When Ba2MgAl2As4 in C2/m is calculated with r²SCAN+rVV10, the effective mass of electrons along the crystallographic b axis is 0.14 m₀, the electron effective mass along a direction 11° from [001] is 0.80 m₀ and the electron effective mass m* along a direction tilted 11° from the reciprocal axis a* is 1.5 m₀.